First-principles data

Formula & Space group & Theory & Result \\
\hline
Al1 Cu6 Zn2 & C2/m & DFT-r2SCAN & Cu 3d PDOS at E$_F$ (states/eV/Cu atom) 0.085; Zn 3d PDOS at E$_F$ (states/eV/Zn atom) 0.009; Al 3p PDOS at E$_F$ (states/eV/Al atom) 0.43 \\
Hf2Co2Al & Immm & DFT-r2SCAN & Hf 5d PDOS at E$_F$ (states/eV/Hf atom) 0.57; Co 3d PDOS at E$_F$ (states/eV/Co atom) 0.51; Al 3p PDOS at E$_F$ (states/eV/Al atom) 0.28 \\
Mo5 W1 & Cmmm & DFT-r2SCAN & W 5d PDOS at E$_F$ (states/eV/W atom) 0.37; Mo 4d PDOS at E$_F$ (states/eV/Mo atom) 0.47 \\
Ni1 Y2 Zn3 & Pmm2 & DFT-r2SCAN & Y 4d PDOS at E$_F$ (states/eV/Y atom) 1.05; Ni 3d PDOS at E$_F$ (states/eV/Ni atom) 0.44; Zn 3d PDOS at E$_F$ (states/eV/Zn atom) 0.011 \\
Cu5 Pd12 Sr2 & R$\bar{3}$m & DFT-r2SCAN & Sr 4d PDOS at E$_F$ (states/eV/Sr atom) 0.19; Pd 4d PDOS at E$_F$ (states/eV/Pd atom) 0.75; Cu 3d PDOS at E$_F$ (states/eV/Cu atom) 0.21 \\
In1 Pt2 Rh1 Sn2 Y3 & Amm2 & DFT-r2SCAN & Y 4d PDOS at E$_F$ (states/eV/Y atom) 0.53; Rh 4d PDOS at E$_F$ (states/eV/Rh atom) 0.32; Pt 5d PDOS at E$_F$ (states/eV/Pt atom) 0.14; In 5s PDOS at E$_F$ (states/eV/In atom) 0.016; In 5p PDOS at E$_F$ (states/eV/In atom) 0.43; Sn 5s PDOS at E$_F$ (states/eV/Sn atom) 0.015 \\
Nb1 Ni4 Ru1 & F$\bar{4}$3m & DFT-r2SCAN & Nb 4d PDOS at E$_F$ (states/eV/Nb atom) 0.93; Ni 3d PDOS at E$_F$ (states/eV/Ni atom) 0.96; Ru 4d PDOS at E$_F$ (states/eV/Ru atom) 1.48 \\
Y2Zn6Ge3 & P-62m & DFT-r2SCAN & Y 4d PDOS at E$_F$ (states/eV/Y atom) 0.35; Zn 3d PDOS at E$_F$ (states/eV/Zn atom) 0.005; Ge 4s PDOS at E$_F$ (states/eV/Ge atom) 0.015; Ge 4p PDOS at E$_F$ (states/eV/Ge atom) 0.093 \\
Cr1 P1 Ti1 & Pnma & DFT-r2SCAN & Ti 3d PDOS at E$_F$ (states/eV/Ti atom) 0.36; Cr 3d PDOS at E$_F$ (states/eV/Cr atom) 0.36; P 3p PDOS at E$_F$ (states/eV/P atom) 0.038 \\
Rh1 Sc6 Se2 & P$\bar{6}$2m & DFT-r2SCAN & Sc 3d PDOS at E$_F$ (states/eV/Sc atom) 1.04; Rh 4d PDOS at E$_F$ (states/eV/Rh atom) 0.39; Se 4p PDOS at E$_F$ (states/eV/Se atom) 0.046 \\
La2 Pt1 & Cmc2$_1$ & DFT-r2SCAN & La 5d PDOS at E$_F$ (states/eV/La atom) 1.19; La 4f PDOS at E$_F$ (states/eV/La atom) 0.13; Pt 5d PDOS at E$_F$ (states/eV/Pt atom) 0.17 \\
Ru3 Zr5 & P4/mmm & DFT-r2SCAN & Zr 4d PDOS at E$_F$ (states/eV/Zr atom) 0.60; Ru 4d PDOS at E$_F$ (states/eV/Ru atom) 0.40 \\